Computed values

formula, symmetry, system, theory, remark, result
vanadium niobium tantalum carbide V2NbTa2C5, "I4/mmm, tetragonal", -, DFT (PBEsol), -, density of electronic states g(E) within roughly 0.2 eV on either side of the Fermi level 0.459 states/eV per atom; Hill-averaged shear modulus GH 217.5 GPa; aggregate Young's modulus Y (VRH) 533.2 GPa; C11 606.8 GPa; C12 239.4 GPa; C13 128.1 GPa
LaYNiCu, Amm2, -, r2SCAN-L, -, density of electronic states g(E) within roughly 0.2 eV on either side of the Fermi level 0.864 states/eV per atom
wurtz-stannite Ag2ZnSiS4, -, "Ga_Si center, 1/4 substitution", r2SCAN+D3(BJ)-ATM, -, substitution energy 0.7 eV
Pd5InSe, P4/mmm, "Sc substituting for In, 1 in 4", SG4, -, density of electronic states g(E) within roughly 0.4 eV on either side of the Fermi level 0.422 states/eV per atom
calcium tin selenide Ca2SnSe4, "Pbam, orthorhombic", -, PBEsol+D3, -, calculated energy gap 0.2 eV
Sc-Co-Ag compound Sc5CoAg4, "P4/mmm, tetragonal", "(1 1 0) surface plane, 9.2 Å thick film", DFT (r2SCAN), -, magnetization M 0.0 μ_B/atom
Ti3In, Fm-3m, "(110) surface, 4.6 Å film", DFT (PBEsol), "doubtful: the cells may differ in a second way, such as a distortion that only some of them made, so their differences needn't come from the stated change", surface energy γ 1.6 J m⁻²
Ta-Ni compound Ta3Ni4, "I4/mmm, tetragonal", "(1 0 0) surface plane, 4.7 Å thick film", DFT (PBEsol), -, surface energy γ 3.2 J m⁻²
trigonal Se, P3121, "Ag substituting for Se, 3.7% Ag", DFT (LDA), -, calculated gap between the highest occupied and lowest unoccupied levels 0.000 eV
Ca-Ga compound Ca5Ga3, "Fmmm, orthorhombic", -, N12, -, density of electronic states g(E) within roughly 0.4 eV on either side of the Fermi level 0.848 states/eV per atom
W-Pd compound WPd3, "Pmmn, orthorhombic", "(1 0 0) surface plane, 9.0 Å thick film", EAM (force field), -, surface energy γ 1.6 J m⁻²
MgBeSi2As4, "I-4, tetragonal", "v_Si^× center (site 2 of 2), calculated in a cell of 64 atoms", vdW-DF2, doubtful, total magnetization of the cell 0.151 μ_B; largest local spin magnetic moment μ_spin 0.014 μ_B